First-principles data

substitutional Ti on Si sites at the (110) twin boundary of MnP-type NiSi (substituting for Si 3.3 Å from the boundary plane, one solute atom per 0.68 nm²) was studied in DFT (r2SCAN) (remark: not checked against measurements), where its segregation energy from a substitutional site in bulk NiSi (negative if bound) equals -0.26 eV.